Computed values

Task: estimate the HSE06 (relaxed in HSE06) result for nitrogen substituting for oxygen in amorphous InGaZnO4 with a low density of 5.53 g/cm³ (oxygen site, original nearest neighbors: Ga 1.86 Å, Zn 1.96 Å, In 2.11 Å) (remark: a learned potential made the glass; not checked against measurements, and a related check on crystals missed; one site in one model).
Answer: effective two-electron correlation energy (U_eff) -0.01 eV

Q: What does HSE06 hybrid DFT give for a-HfO2/a-Al2O3 interface with a nearby oxygen vacancy (at a depth of 1.7 Å in amorphous HfO2 from interface 2, with 1 Al and 2 Hf nearest neighbors) (remark: one site in one model; includes a wider rearrangement of the stack; the carrier is trapped on other atoms nearby; not converged with the cell's size; a lower structure may be missing; this method missed its lab check)?
A: The defect effective U parameter centered on charge state +1 is 0.66 eV.

Task: estimate the DD-PBE0 result for interstitial molecular O2 in amorphous indium zinc oxide (In:Zn = 1:2) (at a site next to a void, relaxing in charge state 0 to triplet O2 with one O–In bond of 2.62 Å and the other O not bonded to any metal) (remark: a learned potential made the glass; not checked against measurements, and a related check on crystals missed; one site in one model).
Answer: effective two-electron correlation energy (U_eff) 0.29 eV

Task: estimate the HSE06 hybrid DFT result for an O vacancy near the interface of amorphous Al2O3 on amorphous SiO2 (5.2 Å into the amorphous Al2O3 from interface 1, at a site bonded to 4 Al) (remark: one site in one model; includes a wider rearrangement of the stack; not converged with the cell's size; this method missed its lab check).
Answer: defect effective U parameter centered on charge state 0 1.49 eV